When CO2 in P4_2/mnm (initialized in the P41212 phase) is calculated with LDA (remark: doubtful: it includes the strain energy of another functional's geometry), the E − E(Pa-3) is 6.93 meV atom⁻¹.
When Ga4PdCo2Ir in R-3m is calculated with r2SCAN, the vt (polycrystal) is 2.388 km s⁻¹ and the Debye temperature from elastic constants is 337.8 K.
When V4Co3SrO12 in Im-3 (in the CaCo3V4O12 lattice) is calculated with BEEF-vdW, the calculated VBM–CBM gap is 0.00 eV.
When In4GeS3 in I4/mmm (at 0.5 GPa) is calculated with MGGAC, the density of states within about 0.2 eV of the Fermi energy is 0.259 states/eV per atom.
When ZnIn2SiO4 in C2/m (biaxially strained by +1.5% in the (001) plane) is calculated with r2SCAN, the cell parameter a is 13.14 Å, the b lattice parameter is 2.919 Å, the c lattice constant is 5.186 Å, the ρ is 6.506 g/cc, the average nearest-neighbor distance is 1.956 Å and the shortest In nearest-neighbour distance is 2.252 Å.
When CaTiCl6 in R-3m is calculated with r2SCAN+D3(BJ) (remark: doubtful: it relaxed to a cell whose proportions differ from the given one's by over 8%), the E_f is -2.12 eV per atom.
When Y2O in P-3m1 is calculated with RPA@r2SCAN, the E_f is -1.99 eV per atom.
We ran PBEsol on BiHfCa2O6 in R3 (+1% strain applied along the [1-100] axis) and found that its density of states within about 0.2 eV of the Fermi energy is 0.377 states/eV per atom, its ΔE vs. the undeformed cell is 0.674 meV atom⁻¹ and its σ (uniaxial, tension positive) is 1.669 GPa.
When Al4Cu4NiCo in Cm (+0.5% strain applied along the [001] axis) is calculated with r2SCAN, the density of states within about 0.2 eV of the Fermi energy is 0.510 states/eV per atom, the ΔE vs. the undeformed cell is 0.120 meV atom⁻¹ and the σ (uniaxial, tension positive) is 0.711 GPa.
We ran r2SCAN on CrPd2Zn6 in C2/m and found that its density of states within about 0.2 eV of the Fermi energy is 0.324 states/eV per atom, its spin polarisation in the vicinity of the Fermi level is 13.15 % and its maximum local spin moment is 3.721 μ_B.
When VO2 in C2/m (in the MnO2 lattice) is calculated with HISS, the maximum local spin moment is 0.867 μ_B.
When ZnBeSe2 in Pm is calculated with GW (G0W0@r2SCAN), the calculated VBM–CBM gap is 3.78 eV.